crystal & symmetry & system & theory & remark & result \\
\hline
TiAg4 & I4/m & - & vdW-DF-cx & doubtful: it includes the strain energy of another functional's geometry & formation enthalpy 0.02 eV atom⁻¹ \\
Hf5Nb3CN7 & Pm & neutral Nb-site vacancy (site 2 of 3), supercell size: 32 atoms & LDA & - & DOS within ~0.4 eV of EF 0.280 states/eV per atom \\
Rb3NaW2O8 & P-3m1 & As substituting for O (2-fold site), 1 in 16 & PBEsol & doubtful: the cell's symmetry or starting geometry may have kept it from a lower structure & energy of substitution 5.44 eV \\
GaSi3C3N & Pm & - & HSE06 & - & VRH shear modulus G 175.8 GPa; Hill-averaged Young's modulus 418.6 GPa; polycrystalline Poisson's ratio ν (Hill average) 0.190; Vickers hardness predicted by an empirical model 26.55 GPa; polycrystalline longitudinal sound velocity 10.66 km/s; shear sound speed (polycrystalline) 6.596 km/s \\
Ca2TaPt3Si4 & P-4m2 & neutral Ta-site vacancy, supercell size: 40 atoms & r2SCAN+rVV10+SOC & - & DOS within ~0.4 eV of EF 0.407 states/eV per atom \\
PdCuIn4(100) & I422 & thickness t = 13.2 Å & HSE06 & - & work function 4.08 eV \\
Zr2Sn(100) & P4/nmm & thickness t = 10.2 Å & HSE06 & - & work function 3.77 eV \\
Zr4Ag & I4/mmm & neutral antisite Zr on the Ag sublattice, supercell size: 25 atoms & HSE06 & - & DOS within ~0.4 eV of EF 0.960 states/eV per atom \\
1T-NbS2 & - & - & MN12-L & - & DOS within ~0.4 eV of EF 0.525 states/eV per atom \\
K2NaGaI4 & P2/m & Se substituting for I (next to 2 Ga, 3 K and 1 Na), 25% Se & HSE06 & doubtful & total magnetic moment per cell 0.333 μ_B; largest single-site spin moment (m_max) 0.117 μ_B \\
Pt5SiBi & P4/mmm & - & PBEsol & doubtful: the average over energy may be far from the value at the Fermi level itself, and can even change the other way & DOS within ~0.4 eV of EF 0.448 states/eV per atom \\
MgPb4S5 & Immm & - & r2SCAN & - & cell parameter a 4.062 angstrom; lattice parameter b 5.891 angstrom; c lattice constant 20.88 angstrom \\
ZrMnGe2 & P4/nmm & - & PET-OMat-S (machine-learned potential) & - & B0 113 GPa \\
LiTbCu2P2 & C2/m & - & PBEsol & - & cell parameter a 6.810 angstrom; lattice parameter b 3.932 angstrom; c lattice constant 6.472 angstrom \\
TiW2NbSe8 & P-6m2 & Mo atom occupying a W lattice site, 1/8 substitution & HSE06 & doubtful: it includes the strain energy of another functional's geometry & energy of substitution -0.44 eV \\
CrCu8 & I4/mmm & - & PBEsol & - & DOS within ~0.2 eV of EF 0.412 states/eV per atom; degree of spin polarisation around EF 0.87 %; largest single-site spin moment (m_max) 3.172 μ_B \\